Computed values

crystal, system, theory, remark, result
W_Ga-H complex near the a-HfO2/a-InGa3Zn2O8 interface, 4.0 Å into the amorphous InGa3Zn2O8 from interface 1, HSE06, one site in one model; includes a wider rearrangement of the stack; not checked against measurements, binding energy (positive if bound) relative to a free H atom (Fermi level at the VBM of amorphous InGa3Zn2O8) 5.92 eV; binding energy (positive if bound) relative to a free H atom (Fermi level at mid-gap of amorphous InGa3Zn2O8) 4.49 eV; binding energy (positive if bound) relative to a free H atom (Fermi level at the CBM of amorphous InGa3Zn2O8) 3.06 eV
N on O's site with added H near the interface of amorphous SiO2 on amorphous InGaZnO4 (model 2), 1.8 Å into the amorphous SiO2 from interface 1, HSE06, one site in one model; not checked against measurements, binding energy (positive if bound) relative to a free H atom (charge 0 before and after) 5.03 eV; binding energy (positive if bound) relative to a free H atom (Fermi level at mid-gap of amorphous InGaZnO4) 4.89 eV; binding energy (positive if bound) relative to a free H atom (Fermi level at the CBM of amorphous InGaZnO4) 4.89 eV
regular Si-Si bond with added H near the interface of SiO2 on Si(001), 0.2 Å into the amorphous SiO2 from interface 2, HSE06, one site in one model; the passivant doesn't stay bonded at the defect; not checked against measurements, binding energy (positive if bound) relative to a free H atom (Fermi level at the CBM of Si) 1.43 eV
Sn_In-H complex near the a-Al2O3/a-In3GaZn2O8 interface, 0.0 Å into the amorphous Al2O3 from interface 1, HSE06, one site in one model; not checked against measurements, binding energy (positive if bound) relative to a free H atom (charge +1 before and after) 1.67 eV; binding energy (positive if bound) relative to a free H atom (Fermi level at the VBM of amorphous In3GaZn2O8) 5.16 eV; binding energy (positive if bound) relative to a free H atom (Fermi level at mid-gap of amorphous In3GaZn2O8) 4.03 eV; binding energy (positive if bound) relative to a free H atom (Fermi level at the CBM of amorphous In3GaZn2O8) 2.90 eV
O vacancy–H complex near the amorphous Al2O3/bixbyite In2O3(001) interface, 5.2 Å into the amorphous Al2O3 from interface 1, HSE06, one site in one model; the defect moves or rebonds away from this site; includes a wider rearrangement of the stack; not checked against measurements, binding energy (positive if bound) relative to a free H atom (charge +1 before and after) 3.47 eV
Si dangling bond (backed by two Si and one O) with added H near the interface of HfO2/nitrided SiO2 on Si(001), "0.4 Å into the Si from interface 4, the lower (001) face of Si against SiO2", HSE06, one site in one model; a lower structure may be missing; this method missed its lab check, binding energy (positive if bound) relative to a free H atom (charge 0 before and after) 3.65 eV; binding energy (positive if bound) relative to a free H atom (Fermi level at the VBM of Si) 3.41 eV; binding energy (positive if bound) relative to a free H atom (Fermi level at mid-gap of Si) 3.65 eV; binding energy (positive if bound) relative to a free H atom (Fermi level at the CBM of Si) 3.61 eV
Al_In-H complex near the a-HfO2/a-In3GaZn2O8 interface, 1.5 Å into the amorphous In3GaZn2O8 from interface 1, HSE06, one site in one model; the passivant doesn't stay bonded at the defect; its depth differs with its charge; not checked against measurements, binding energy (positive if bound) relative to a free H atom (charge +1 before and after) 4.81 eV; binding energy (positive if bound) relative to a free H atom (Fermi level at mid-gap of amorphous In3GaZn2O8) 4.31 eV; binding energy (positive if bound) relative to a free H atom (Fermi level at the CBM of amorphous In3GaZn2O8) 3.17 eV
defect complex of an oxygen vacancy and an added hydrogen atom near the a-HfO2/a-InGaZn4O7 heterointerface, 1.0 Å into the amorphous HfO2 from interface 1, HSE06, one site in one model; the defect moves or rebonds away from this site; a lower structure may be missing; the passivant doesn't stay bonded at the defect; includes a wider rearrangement of the stack; its depth differs with its charge; not checked against measurements, binding energy (positive if bound) relative to a free H atom (Fermi level at the VBM of amorphous InGaZn4O7) 5.13 eV; binding energy (positive if bound) relative to a free H atom (Fermi level at mid-gap of amorphous InGaZn4O7) 3.89 eV; binding energy (positive if bound) relative to a free H atom (Fermi level at the CBM of amorphous InGaZn4O7) 2.65 eV
defect complex of an oxygen vacancy and an added hydrogen atom near the a-HfO2/a-In2O3 heterointerface, 1.0 Å into the amorphous HfO2 from interface 1, r²SCAN, one site in one model; a lower structure may be missing; the passivant doesn't stay bonded at the defect; a nearby site is lower; a lower state of another sort isn't counted; its depth differs with its charge; not checked against measurements, binding energy (positive if bound) relative to a free H atom (Fermi level at the VBM of amorphous In2O3) 4.55 eV; binding energy (positive if bound) relative to a free H atom (Fermi level at mid-gap of amorphous In2O3) 3.99 eV; binding energy (positive if bound) relative to a free H atom (Fermi level at the CBM of amorphous In2O3) 3.43 eV
complex of added hydrogen and a trivalent silicon center (back-bonded to three C) near the interface in SiO2-covered 4H-SiC(1-100), 0.3 Å into the 4H-SiC from interface 1, HISS, one site in one model; a lower structure may be missing; the same calculation in HSE06 missed its lab check, binding energy (positive if bound) relative to a free H atom (charge 0 before and after) 3.92 eV; binding energy (positive if bound) relative to a free H atom (Fermi level at the VBM of 4H-SiC) 2.06 eV; binding energy (positive if bound) relative to a free H atom (Fermi level at mid-gap of 4H-SiC) 3.90 eV; binding energy (positive if bound) relative to a free H atom (Fermi level at the CBM of 4H-SiC) 3.69 eV
defect complex of an oxygen vacancy and an added hydrogen atom near the a-HfO2/a-InGaZnO4 heterointerface, 2.4 Å into the amorphous InGaZnO4 from interface 1, HISS, one site in one model; includes a wider rearrangement of the stack; not checked against measurements, binding energy (positive if bound) relative to a free H atom (charge +1 before and after) 2.86 eV
defect complex of an oxygen vacancy and an added hydrogen atom near the a-Al2O3/a-InGaZnO4 heterointerface, 0.7 Å into the amorphous InGaZnO4 from interface 2, r²SCAN, one site in one model; a lower structure may be missing; the passivant doesn't stay bonded at the defect; an unsure charge correction; not checked against measurements, binding energy (positive if bound) relative to a free H atom (Fermi level at the VBM of amorphous InGaZnO4) 4.75 eV; binding energy (positive if bound) relative to a free H atom (Fermi level at mid-gap of amorphous InGaZnO4) 3.99 eV; binding energy (positive if bound) relative to a free H atom (Fermi level at the CBM of amorphous InGaZnO4) 3.24 eV